With r2SCAN meta-GGA, we obtain for a Ga atom (bonded to 4 O; 3.90 Å from the defect) at interstitial H (charge -1; as a hydroxyl; nearest metals Zn at 2.5 Å, Zn at 2.6 Å, Ga at 2.7 Å, Zn at 2.8 Å and Ga at 3.2 Å) in a-InGaZnO4 obtained at a quenching rate of 3 K ps⁻¹ (remark: not checked against measurements; a learned potential made the glass; metals trap two of the electrons, and in HSE06 such forms are almost never as stable as charge +1; includes a lasting rearrangement of the glass; without the cell's charged background, about 0.2 eV higher per unit of positive charge; with the core hole its sign may differ) an initial-state chemical shift of the Ga 1s binding energy from its mean in the defect-free film of 0.12 eV and an initial-state Ga 1s core-level shift (CLS) from the same atom's binding energy in the pristine structure of 0.22 eV.